{"compound": "F-terminated amorphous HfO2 (6.7 F nm⁻²)", "system": "MoCl5 adsorbed on a full inhibitor layer of (dimethylamino)trimethylsilane (bound by SiMe3(NMe2) + F* → C2H6N* + SiC3H9F; 2.5 per nm²), supercell area of 1.19 nm²", "method": "rev-vdW-DF2//r2SCAN+rVV10", "remark": "not checked against measurements; one patch of a glass that a learned potential made; the slab has a lower form", "molecular adsorption energy (negative if bound) [eV]": -0.79}
{"compound": "a-Ta2O5 (4.7 OH/nm²)", "system": "reaction O-H* + MoCp2H2 → O-MoH(C5H5)2* + H2 (MoCp2H2 = bis(cyclopentadienyl)dihydridomolybdenum), supercell area of 1.27 nm²", "method": "r2SCAN+rVV10", "remark": "not checked against measurements; a structure isn't fully relaxed; one patch of a glass that a learned potential made; the slab has a lower form", "reaction energy (from the separated reactants to the adsorbed products) [eV]": -1.18, "reaction energy (from the separated reactants to the separated products) [eV]": -1.10, "desorption energy of the gaseous product [eV]": 0.07}
{"compound": "bare Ru(0001)", "system": "bis(cyclopentadienyl)cobalt adsorbed on a full inhibitor layer of aniline (bound by aniline → C6H6N* + ½ H2; 1.9 per nm²), 1.57 nm² cell, gas at 10 Pa", "method": "transition-state theory on r2SCAN+rVV10", "remark": "not checked against measurements; with estimated vibrations", "log10 of the equilibrium fractional coverage by the intact molecule, ignoring reactions (250 °C)": -3.7}
{"compound": "clean tungsten (110) surface", "system": "reaction C8H17S* + H2O → OctSH + OH* at a full inhibitor layer of 1-octanethiol (bound by OctSH → C8H17S* + ½ H2; 6.1 per nm²), supercell area of 1.48 nm²", "method": "r2SCAN+rVV10", "remark": "this method missed its lab check on layers' densities and losses; a higher saddle may lie on the way; other bonds change too", "largest barrier from a minimum on the path itself [eV]": 0.94}
{"compound": "amorphous WO3 with 4.1 OH per nm² (a model of tungsten's native oxide)", "system": "dicarbonyl(methylcyclopentadienyl)(nitrosyl)molybdenum adsorbed, 1.46 nm² cell", "method": "r2SCAN+rVV10", "remark": "not checked against measurements; one patch of a glass that a learned potential made", "molecular adsorption energy (negative if bound) [eV]": -0.87}
{"compound": "a-SiO2 (4.1 OH/nm²)", "system": "reaction O-H* + Ir(MeCp)(chd) → O-Ir(MeCp)(chd·H)* (Ir(MeCp)(chd) = (1,3-cyclohexadiene)(methylcyclopentadienyl)iridium) at a full inhibitor layer of (dimethylamino)trimethylsilane (bound by SiMe3(NMe2) + H* → SiC3H9* + C2H7N; 2.8 per nm²), less one molecule per cell,, supercell area of 1.45 nm²", "method": "r2SCAN+rVV10", "remark": "one patch of a glass that a learned potential made; the slab has a lower form", "Bader charge of the reacting Ir atom at the transition state [e]": 0.63, "Bader charge of the reacting C atom at the transition state [e]": -0.17}
{"compound": "amorphous Si2N2O slab bearing NH2 (1.7 nm⁻²), OH (3.4 nm⁻²) and NH (3.4 nm⁻²)", "system": "reaction O-[C3H9Si]* + Ru(EtCp)2 → O-Ru(EtCp)* + [C3H9Si]EtCp (Ru(EtCp)2 = bis(ethylcyclopentadienyl)ruthenium) at a full inhibitor layer of (dimethylamino)trimethylsilane (bound by SiMe3(NMe2) + H* → SiC3H9* + C2H7N; 2.5 per nm²), less one molecule per cell,, supercell area of 1.18 nm²", "method": "rev-vdW-DF2//r2SCAN+rVV10", "remark": "not checked against measurements; its edge-sharing tetrahedra may be unusually reactive; one patch of a glass that a learned potential made; the slab has a lower form", "reaction energy (from the separated reactants to the adsorbed products) [eV]": 3.06, "reaction energy (from the separated reactants to the separated products) [eV]": 3.37}
{"compound": "bare TiN(100) surface", "system": "bis(cyclopentadienyl)cobalt adsorbed, A = 1.16 nm², P = 10 Pa", "method": "transition-state theory on rev-vdW-DF2//r2SCAN+rVV10", "remark": "not checked against measurements", "log10 of the equilibrium fractional coverage by the intact molecule, ignoring reactions (250 °C)": -5.9}